DFT results

[r2SCAN+rVV10] WMoO5 (P-1, triclinic): formation energy = -2.2 eV/atom
[r²SCAN] TaFeSi (Pnma): formation energy = -0.5 eV/atom
[r²SCAN] CaSc2O4 (calcium scandium oxide) (Pmmn, orthorhombic): formation energy = -3.6 eV/atom
[r²SCAN] Pb2FeRuO6 (C2/m, monoclinic): formation energy = -1.3 eV/atom
[r2SCAN+rVV10] C5H4 (P1, triclinic): formation energy = -0.1 eV/atom
[r2SCAN+rVV10] BiSbSe4 (R-3m, rhombohedral): formation energy = -0.2 eV/atom
[r²SCAN] HfMoN (P4/nmm, tetragonal): formation energy = -1.3 eV/atom
[r2SCAN+U] Mn2FeAlO6 (R3, rhombohedral): formation energy = -2.2 eV/atom
[r2SCAN+rVV10] ZnPdGa2Te5 (P3m1, trigonal): formation energy = -0.3 eV/atom
[r2SCAN+rVV10] GeSe3S (Ama2, orthorhombic): formation energy = -0.2 eV/atom
[HSE06+D3] AgVO2(NO3) (P2_1/m, monoclinic): formation energy = -1.1 eV/atom
[r²SCAN] Hf2Mn3Co (P6_3/mmc, hexagonal): formation energy = -0.2 eV/atom
[r2SCAN+rVV10] Y2Co2Se5 (C2/c, monoclinic): formation energy = -1.2 eV/atom
[r²SCAN] TaVGe2 (Pnnm): formation energy = -0.2 eV/atom
[r2SCAN+rVV10] Hg2OS (P1, triclinic): formation energy = -0.5 eV/atom
[r²SCAN] Au3Ga5Al (P3m1, trigonal): formation energy = -0.3 eV/atom
[r²SCAN] Zr6MnSb2 (P-62m, hexagonal): formation energy = -0.5 eV/atom
[HSE06] CuNi3O4 (Cmmm, orthorhombic): formation energy = -1.2 eV/atom
[r2SCAN+rVV10] Ta3Sb4 (C2/m, monoclinic): formation energy = -0.1 eV/atom
[r²SCAN] BaSc2ZrO6 (C2/m): formation energy = -3.6 eV/atom
[r²SCAN] Li7O2 (P-3m1, trigonal): formation energy = -1.3 eV/atom
[r2SCAN+rVV10] Ti2VSiP5 (C2/m, monoclinic): formation energy = -0.6 eV/atom
[r2SCAN+rVV10] Ga2GeTe4 (P-3m1, trigonal): formation energy = -0.2 eV/atom
[r2SCAN+rVV10] Te2S3 (C2, monoclinic): formation energy = 0.1 eV/atom
[r2SCAN+rVV10] Ta5VBi2 (I4/mcm, tetragonal): formation energy = 0.3 eV/atom
[r2SCAN+rVV10] Pd3Bi (Pm-3m): formation energy = -0.2 eV/atom
[r²SCAN] Co14Ni (P4_2/mnm, tetragonal): formation energy = 0.1 eV/atom
[r²SCAN] BaSiBi (P-1, triclinic): formation energy = -0.5 eV/atom
[r2SCAN+rVV10] SnGeO4 (P-421m): formation energy = -1.9 eV/atom
[r2SCAN+rVV10] Sc2OsCd (Pm-3m, cubic): formation energy = -0.4 eV/atom
[LDA] NaCr5C9Se8 (C2/m, monoclinic): formation energy = -0.3 eV/atom
[r2SCANh] FeMoO3 (C2/m, monoclinic): formation energy = -1.8 eV/atom